Calculated properties

| Crystal | Space group | Functional | Remark | Formation energy from the elements [eV/atom] |
|---|---|---|---|---|
| TiAlSi | P-62m, No. 189 | optB88-vdW | doubtful: it includes the strain energy of another functional's geometry | -0.38 |
| NaIr3B | P6/mmm, No. 191 | LDA | - | 0.06 |
| RhAuCuZn | Pmmm, No. 47 | LDA | doubtful: it relaxed to a cell whose proportions differ from the given one's by over 8% | -0.21 |
| CuInGe2O6 | R3 | PBEsol | - | -1.34 |